DFT results

We ran HISS on the +2 charge state of the peroxide created when holes self-trap in an amorphous InGaZnO<sub>4</sub> model cooled at 3 K/ps (in the few-Å vicinity of a VBM O atom, initially threefold coordinated (Ga 1.82 Å, Zn 1.89 Å, Zn 1.90 Å), electron chemical potential at the CBM, w.r.t. the pristine film) (remark: a learned potential made the glass; not checked against measurements, and a related check on crystals missed; one site in one model) and found that its formation energy (charge +2) is 4.23 eV.
We ran TASK on r2SCAN geometries on β-Ga<sub>2</sub>O<sub>3</sub> (space group C2/m) doped with 1.6×10²¹ cm⁻³ Ta (4.17% substitution on the Ga sublattice) (uncharged dopants in a regular array, each next to 6 oxygen atoms, r2SCAN lattice as before doping, SOC ignored) (remark: not checked against measurements; dopant states pin the Fermi level, so the carrier count is an estimate) and found that its calculated mean energy of the majority-spin impurity band in the gap (above the valence band edge) is 4.00 eV, its calculated bottom of the majority-spin impurity band in the gap (above the valence band edge) is 3.89 eV, its calculated top of the majority-spin impurity band in the gap (above the valence band edge) is 4.05 eV, its filling of the majority-spin impurity band in the gap is 100 %, its share on Ta of the majority-spin impurity band in the gap is 78 % and its share on Ta's neighbors of the majority-spin impurity band in the gap is 9 %.
We ran RPBE//rev-vdW-DF2 on Ru(C2H5)Cp(CO)2 adsorbed on Ru(0001) precovered with 3.1 C2H5 per nm² (slab area 1.59 × 10⁻¹⁴ cm² per cell) (remark: the same calculation in rev-vdW-DF2 missed its lab check on clean surfaces) and found that its adsorption energy (negative if bound) is 0.19 eV and its change in adsorption energy from the clean surface (positive if weaker) is 0.53 eV.
We ran r2SCAN+rVV10 on a shorted capacitor of wurtzite Al0.67Sc0.33N (0001) between Pt(111) electrodes (16 cation planes thick, ordered alloy with zigzag chains of the rarer cation, fcc Pt strained to fit the film, abrupt single-domain model, planes counted from the interface that the polarization points away from) (remark: not checked against measurements) and found that its density of states at the Fermi level in cation plane 13 is 0.00034 per eV per cation, its density of states at the Fermi level in cation plane 14 is 0.00083 per eV per cation, its density of states at the Fermi level in cation plane 15 is 0.010 per eV per cation and its density of states at the Fermi level in cation plane 16 is 0.017 per eV per cation.